{"compound": "reaction IrF* → Ir* + F* on Si-terminated IrSi(011) (axes b < a < c) precovered with 5.1 F per nm²", "system": "cell cross-section 1.57 nm^2", "method": "r2SCAN+rVV10//rev-vdW-DF2", "remark": "the same calculation in rev-vdW-DF2 missed its lab check on clean surfaces' barriers; the surface itself rearranges; the layer rearranges into a higher form than its reference, and a lower one may exist; an adsorbed state may be short-lived", "activation barrier for the back reaction starting from separately adsorbed products [eV]": 0.23}
{"compound": "reaction Si2H6* → SiH3SiH2* + H* on Co/Si-terminated CoSi(100) precovered with 1.9 (EtCp) per nm²", "system": "cell cross-section 1.56 nm^2", "method": "optB88-vdW//rev-vdW-DF2", "remark": "the same calculation in rev-vdW-DF2 missed its lab check on clean surfaces' barriers", "activation barrier for the back reaction starting from separately adsorbed products [eV]": 0.62, "apparent activation energy relative to the gas-phase reactant [eV]": -1.92}